With ωB97M-V/SMD//B3LYP-D4, we obtain for the first transition state for H3PO4-assisted hydrolysis of the Si–Ge bond in SiH3-GeH3 (SiGe cluster model) in aqueous solution (3 further explicit waters, etchant at 1 mol/L, direct path with no adduct; at this point: Si-O forms, Si-Ge breaks and H transfer) a Wiberg bond index of the Si–Ge bond to the leaving group of 0.42, an IAO charge on the central Si atom of 0.85 e, an IAO charge q(Ge) of the leaving atom of -0.22 e and a Wiberg index of the developing Si···O bond of 0.54.
With ωB97M-V/SMD//B3LYP-D4, we obtain for the second transition state in the aqueous oxidation of the Si-Ge bond of SiF3-Ge(SiH3)3 (a cluster model of SiGe) by peracetic acid (3 further explicit waters, etchant at 1 mol/L, multistep oxidation; at this point: Si-O forms) a Wiberg bond index of the Si–Ge bond to the leaving group of 0.83, an IAO charge on the central Si atom of 1.66 e, an IAO charge q(Ge) of the leaving atom of -0.36 e and a Wiberg index of the developing Si···O bond of 0.17.
With ωB97M-V/SMD//B3LYP-D4, we obtain for the first transition state in the aqueous cleavage of the Si-Ge bond of Si(OH)2-Ge on an edge of a ten-atom cage cut from silicon and capped with H, as on a (100) face, with Si elsewhere (a cluster model of SiGe) by HF (3 further explicit waters, etchant at 1 mol/L, associative path; at this point: Si-F forms and H transfer) a Wiberg bond index of the Si–Ge bond to the leaving group of 0.82, an IAO charge on the central Si atom of 1.22 e, an IAO charge q(Ge) of the leaving atom of -0.21 e and a Wiberg index of the developing Si···F bond of 0.19.
Calculations on the first intermediate in the aqueous cleavage of the Si-Ge bond of SiH2(GeH3)-GeH3 (a cluster model of SiGe) by HF2⁻ (no further explicit waters, etchant at 1 mol/L, associative path; at this point: adduct) with ωB97M-V/SMD//B3LYP-D4 yield a Wiberg bond index of the Si–Ge bond to the leaving group of 0.95, an IAO charge on the central Si atom of 0.63 e, an IAO charge q(Ge) of the leaving atom of 0.17 e and a Wiberg bond index (WBI) for the new Si-F bond of 0.37.